## amorphous InGaZnO4 (cooled at 3 K/ps), Zn atom (bonded to 4 O at 1.90 to 2.13 Å), defect-free, quenched sample 5
LAK on r2SCAN geometries results
remark: such values missed their lab check; a learned potential made the glass
C_Q (e²qQ/h) of ⁶⁷Zn: -30.2 MHz